Simulation summary

- tetragonal Ag2SnF6 [P42/mnm]: r²SCAN energy above hull 9 meV/atom, cohesive energy 3.64 eV/atom, density 5.05 g/cm³, formation energy with spin-orbit coupling -2.053 eV/atom
- monoclinic InSbTe3 [P21/m]: r2SCAN+rVV10 vibrational free energy (50 K) 15 meV/atom, vibrational free energy (100 K) 7 meV/atom, vibrational free energy (200 K) -26 meV/atom, vibrational free energy (298 K) -70 meV/atom, vibrational free energy (600 K) -250 meV/atom, vibrational free energy (1000 K) -549 meV/atom
- monoclinic PtSnS4 [C2/m], electron transport: HSE06 + SOC Seebeck coefficient at 900 K (doping 1e+18 per cm³) -774 μV/K, Seebeck coefficient at 900 K (doping 1e+19 per cm³) -576 μV/K, Seebeck coefficient at 900 K (doping 1e+20 per cm³) -378 μV/K, Seebeck coefficient at 900 K (doping 1e+21 per cm³) -186 μV/K
- trigonal Sr3Te2S [P-3m1], electron transport: HSE06 + SOC Seebeck coefficient at 600 K (doping 1e+18 per cm³) -574 μV/K, Seebeck coefficient at 600 K (doping 1e+19 per cm³) -377 μV/K, Seebeck coefficient at 600 K (doping 1e+20 per cm³) -189 μV/K, Seebeck coefficient at 600 K (doping 1e+21 per cm³) -56 μV/K